Calculated properties

amorphous InGaZnO4 (cooled at 270 K/ps), O atom (neighbours Ga at 1.86 Å (which has 5 O), In at 2.16 Å (6 O), In at 2.22 Å (5 O); 2.62 Å from the defect) at interstitial H (charge -1; as H on metal; nearest metals Zn at 1.6 Å, In at 2.1 Å, Ga at 2.3 Å, Ga at 2.9 Å and Ga at 3.0 Å)
functional: r²SCAN ΔSCF
remark: not checked against measurements; a learned potential made the glass; usually not the lowest form at this charge; without the cell's charged background, about 0.2 eV higher per unit of positive charge
O 1s core-level shift (CLS) from the mean O binding energy in the pristine film: -0.19 eV

α-cristobalite SiO$_2$(101) with 4.9 Q³ silanols/nm², O atom (in C2H6InO3; bonded to 2 O) of the adsorbed product of the step O-InMe2* + O3 → O-InMe(CH2-OOOH)* (earlier: InMe3 binds at O-H and loses Me as CH4), surface coverage 0.61 nm⁻²
functional: r²SCAN ΔSCF on r²SCAN+rVV10 geometries
remark: not checked against measurements; the product may have lower forms; less sure, as electrons probably drifted into a level that the hole pulls down
core-level O 1s binding-energy shift (relative to O bonded to 2 O in gaseous O3): -7.05 eV
final-state (screening) part of the O 1s shift (relative to O bonded to 2 O in gaseous O3): -2.54 eV